Computed values

CoGa₂ (P4/mmm, #123); PBEsol; calculated E_gap: 0.00 eV
Ba3Sc4O9 (R-3), -1% biaxial strain in the (0001) plane; PBEsol; ⟨σ∥⟩ (tension positive): -2.982 GPa